r²SCAN+rVV10//rev-vdW-DF2 gives the reaction Ru(dmbd)(CO)3* + O* → Ru(CH3C(CH2)C(CH2)CH2)(CO)3* + OH* on Ru(10-15) precovered with 5.9 O per nm² (1.69 nm² cell, dmbd: 2,3-dimethylbutadiene) (remark: the same calculation in rev-vdW-DF2 missed its lab check on clean surfaces' barriers; the search may have missed a lower arrangement of the layer; the clean surface was searched harder than the layer; it binds differently on the clean surface; the clean surface's cell may differ in width) a change in apparent activation energy relative to the clean surface, both measured from the gas phase of 2.49 eV. RPBE//rev-vdW-DF2 gives the breakup of surface-bound Ir(C2H4) into surface-bound Ir and C2H4 fragments on (111)-oriented iridium predosed with nitrogen to a surface density of 5.8 atoms/nm² (surface cell area 1.03 nm²) (remark: the surface itself rearranges; the clean surface was searched harder than the layer; only an estimate, as no saddle converged) a change in apparent activation energy relative to the clean surface, both measured from the gas phase of 1.32 eV. optB88-vdW//rev-vdW-DF2 predicts that the reaction Mo((CH3)3CN)2Cl2* + H* → Mo((CH3)3CN)2Cl* + HCl* on Mo(110) precovered with 11.4 H per nm² (surface cell area 1.75 nm²) (remark: the same calculation in rev-vdW-DF2 missed its lab check on clean surfaces' barriers; the clean surface was searched harder than the layer; only an estimate, as no saddle converged; the clean surface's cell may differ in width; the clean surface's value is doubtful) has a change in apparent activation energy relative to the clean surface, both measured from the gas phase of 1.58 eV. optB88-vdW//rev-vdW-DF2 predicts that the reaction SiH3CH3* → SiH2CH3* + H* on Si-terminated tetragonal MoSi2(112) precovered with 1.8 C6H6 per nm² (surface cell area 1.65 nm²) (remark: the same calculation in rev-vdW-DF2 missed its lab check on clean surfaces' barriers; the clean surface's cell may differ in width) has a change in apparent activation energy relative to the clean surface, both measured from the gas phase of 0.04 eV.